bilayer of α-In2Se3-type Ga2S3 (fourfold side down) in AbBcA AbBcA stacking, stacking notation starts at the bottom, capitals mark anions / LDA (remark: not checked against measurements) / energy relative to AbBcA BcCaB stacking 59.73 meV per unit cell / interlayer spacing between the facing atomic planes 3.729 Å / electrostatic potential step (vacuum above minus below) -2983.7 mV